Simulation summary

1. clean TiN(100), reaction [C4H12NSi]* + Zr(NMe2)4 → NMe2* + [C4H12NSi]Zr(NMe2)3* (Zr(NMe2)4 = tetrakis(dimethylamido)zirconium) at a full inhibitor layer of bis(dimethylamino)dimethylsilane (bound by SiMe2(NMe2)2 → SiC4H12N* + C2H6N*; 1.1 per nm²), supercell area 1.78 nm², p$_{gas}$ = 10 Pa: transition-state theory on r2SCAN+rVV10 (remark: not checked against measurements; a higher saddle may lie on the way; from a constrained structure, not a true saddle; other bonds change too; the product can fall back, so it assumes a further step that takes 1 s; with estimated vibrations) log10 of the net rate per site in s⁻¹ at 150 °C, ignoring competing reactions -30.8, log10 of the net rate per site in s⁻¹ at 250 °C, ignoring competing reactions -27.4, log10 of the net rate per site in s⁻¹ at 350 °C, ignoring competing reactions -26.2
2. amorphous SiO2 with 4.1 OH per nm², reaction O-[C3H9Si]* + Hf(MeCp)2Me2 → O-Hf(MeCp)2Me* + [C3H9Si]Me (Hf(MeCp)2Me2 = dimethylbis(methylcyclopentadienyl)hafnium) at a full inhibitor layer of (dimethylamino)trimethylsilane (bound by SiMe3(NMe2) + H* → SiC3H9* + C2H7N; 2.8 per nm²), 1.45 nm² cell, gas at 10 Pa: transition-state theory on HSE06-D3(BJ)//r2SCAN+rVV10 (remark: not checked against measurements; a higher saddle may lie on the way; one patch of a glass that a learned potential made; the slab has a lower form; with estimated vibrations) log10 of the net rate per site in s⁻¹ at 150 °C, ignoring competing reactions -33.4, log10 of the net rate per site in s⁻¹ at 250 °C, ignoring competing reactions -27.4, log10 of the net rate per site in s⁻¹ at 350 °C, ignoring competing reactions -23.4
3. bare Mo(110) surface, reaction MoOCl4 → MoOCl3* + Cl* at a full inhibitor layer of aniline (bound by aniline → C6H6N* + ½ H2; 2.6 per nm²), less one molecule per cell,, supercell area 1.54 nm², p$_{gas}$ = 10 Pa: transition-state theory on r2SCAN+rVV10 (remark: not checked against measurements; the product can fall back, so it assumes a further step that takes 1 s; with estimated vibrations) log10 of the net rate per site in s⁻¹ at 250 °C, ignoring competing reactions 2.9, log10 of the net rate per site in s⁻¹ at 400 °C, ignoring competing reactions 2.3, log10 of the net rate per site in s⁻¹ at 550 °C, ignoring competing reactions 1.9
4. amorphous MoO$_3$, OH coverage 4.1 nm⁻² (native MoOx model), reaction C3H9Si* + H2 → C3H10Si + H* at a full inhibitor layer of (dimethylamino)trimethylsilane (bound by SiMe3(NMe2) + H* → SiC3H9* + C2H7N; 2.7 per nm²), supercell area 1.46 nm², p$_{gas}$ = 10 Pa: transition-state theory on r2SCAN+rVV10 (remark: this method missed its lab check on layers' densities and losses; one patch of a glass that a learned potential made; the loss may only thin the layer; with estimated vibrations) log10 of the net rate per site in s⁻¹ at 150 °C, ignoring competing reactions -26.2, log10 of the net rate per site in s⁻¹ at 250 °C, ignoring competing reactions -20.7, log10 of the net rate per site in s⁻¹ at 350 °C, ignoring competing reactions -17.0, log10 of the net rate per site in s⁻¹ at 450 °C, ignoring competing reactions -14.3
5. non-crystalline HfO$_2$ with 6.7 surface OH groups per square nanometer, reaction [C4H4N]* + HfCl4 → Cl* + [C4H4N]HfCl3 at a full inhibitor layer of pyrrole (bound by pyrrole + OH* → C4H4N* + H2O; 3.3 per nm²), supercell area 1.19 nm², p$_{gas}$ = 10 Pa: transition-state theory on rev-vdW-DF2//r2SCAN+rVV10 (remark: not checked against measurements; from a constrained structure, not a true saddle; in the adsorbed product the ligand only bridges to the surface; one patch of a glass that a learned potential made; other bonds change too; the products lie above the transition state; with estimated vibrations) log10 of the net rate per site in s⁻¹ at 150 °C, ignoring competing reactions 2.0, log10 of the net rate per site in s⁻¹ at 250 °C, ignoring competing reactions 1.4, log10 of the net rate per site in s⁻¹ at 350 °C, ignoring competing reactions 1.0
6. bare Ru(0001), reaction Hf(OtBu)4 → Hf(OtBu)3* + OtBu* (Hf(OtBu)4 = tetrakis(tert-butoxo)hafnium) at a full inhibitor layer of butylphosphonic acid (bound by BuPO3H2 → PC4H10O3* + ½ H2; 5.7 per nm²), 1.57 nm² cell, gas at 10 Pa: transition-state theory on rev-vdW-DF2//r2SCAN+rVV10 (remark: not checked against measurements; a surface atom is drawn up, over an unknown barrier; from a constrained structure, not a true saddle; the final products' energy is unknown; the reference layer relaxed to a lower form; with estimated vibrations) log10 of the net rate per site in s⁻¹ at 150 °C, ignoring competing reactions -83.2, log10 of the net rate per site in s⁻¹ at 250 °C, ignoring competing reactions -68.3, log10 of the net rate per site in s⁻¹ at 350 °C, ignoring competing reactions -58.2
7. amorphous Si$_3$N$_4$ film surface with NH$_2$ and NH site densities of 4.3 and 4.3 nm⁻², respectively, reaction N-H* + HfCl4 → N-HfCl3* + HCl at a full inhibitor layer of acetic acid (bound by AcOH + NH2* → C2H3O2* + NH3; 4.3 per nm²), less one molecule per cell,, supercell area 1.16 nm², p$_{gas}$ = 10 Pa: transition-state theory on rev-vdW-DF2//r2SCAN+rVV10 (remark: not checked against measurements; its edge-sharing tetrahedra may be unusually reactive; one patch of a glass that a learned potential made; the slab has a lower form; with estimated vibrations) log10 of the net rate per site in s⁻¹ at 150 °C, ignoring competing reactions -4.8, log10 of the net rate per site in s⁻¹ at 250 °C, ignoring competing reactions -1.4, log10 of the net rate per site in s⁻¹ at 350 °C, ignoring competing reactions 0.9
8. bare W(110) surface, reaction AlCl3 → AlCl2* + Cl* at a full inhibitor layer of (dimethylamino)trimethylsilane (bound by SiMe3(NMe2) → SiC5H14N* + ½ H2; 2.0 per nm²), less one molecule per cell,, supercell area 1.48 nm², p$_{gas}$ = 10 Pa: transition-state theory on optB88-vdW//r2SCAN+rVV10 (remark: not checked against measurements; the product can fall back, so it assumes a further step that takes 1 s; with estimated vibrations) log10 of the net rate per site in s⁻¹ at 150 °C, ignoring competing reactions -0.8, log10 of the net rate per site in s⁻¹ at 250 °C, ignoring competing reactions -0.7, log10 of the net rate per site in s⁻¹ at 350 °C, ignoring competing reactions -0.6